{"compound": "EuPd₃Se₄", "space_group": "Pm-3n", "method": "r2SCAN", "formation energy [eV per atom]": -0.9}
{"compound": "Cu(CO)(BF₄)", "space_group": "R3m", "method": "r2SCAN", "formation energy [eV per atom]": -2.1}
{"compound": "SnBiSb₂", "space_group": "R-3m", "method": "r²SCAN+rVV10", "formation energy [eV per atom]": 0.0}
{"compound": "LiAl₃B₈", "space_group": "P6/mmm", "method": "r2SCAN", "formation energy [eV per atom]": -0.1}
{"compound": "stannite CuZn₂GaSe₄", "method": "r2SCAN", "formation energy [eV per atom]": -0.7}
{"compound": "VTc₃", "space_group": "Fm-3m", "method": "r2SCAN", "formation energy [eV per atom]": -0.1}
{"compound": "KTb₂AgSe₄", "space_group": "Cmcm", "method": "r²SCAN+rVV10", "formation energy [eV per atom]": -1.7}
{"compound": "ordered CsCdIn₀.₅Al₀.₅Te₃", "space_group": "C2", "method": "HSE06", "formation energy [eV per atom]": -0.8}